Computed values

Task: estimate the transition-state theory on optB88-vdW//r2SCAN+rVV10 (no better than guessing on published processes) result for the initial uptake of tricarbonyl(trimethylenemethane)ruthenium after the inhibitor butyltrihydroxysilane (100 Pa; a layer with a one-molecule gap in each cell wherever it stays) on adsorbate-free TiN(100) versus a-Si3N4 with coverages of 4.3 NH2 nm⁻² and 4.3 NH nm⁻² (P_prec = 10 Pa) (remark: r2SCAN+rVV10 missed its lab check on sticking probabilities; first steps on ideal surfaces, not a film's selectivity; one patch of a glass that a learned potential made; the slab has a lower form; this approach missed its lab check on selectivity; uptake on Si3N4 is rough; uptake on TiN(100) may be too low).
Answer: log10 of the uptake rate on TiN(100) over that on Si3N4 (150 °C) -31.8, log10 of the uptake rate on TiN(100) over that on Si3N4 (250 °C) -26.2 and log10 of the uptake rate on TiN(100) over that on Si3N4 (350 °C) -22.3